Simulation summary

dried amorphous SiO₂ substrate with exposed, strained silicon sites and 1.4 × 10¹⁴ free OH groups per cm², C atom (bonded to 2 H, C and Si) of intact adsorbed (3-aminopropyl)triethoxysilane, 0.69 nm⁻² coverage / HSE06 ΔSCF on r²SCAN+rVV10 geometries (remark: its lab check passed, but had no case like this; one small patch, and a learned potential made the glass; the surface is metastable, as it has a lower form) / C 1s binding energy (referenced to the vacuum level of the adsorbate-free surface, calibrated to one measured line) 290.25 eV